First-principles data

Task: estimate the DFT (r2SCAN) result for a (11-20) slab of CoFe₃Ni (film thickness ~7 Å) (remark: not the ground state).
Answer: density of states within about 0.2 eV of the Fermi energy 0.676 states/eV per atom, spin polarization near the Fermi level -58.98 % and largest single-site spin moment (m_max) 3.227 μB

Q: What does DFT (r2SCAN) give for orthorhombic AlAs₂B₂P (Imm2, No. 44)?
A: The bulk modulus K is 117 GPa.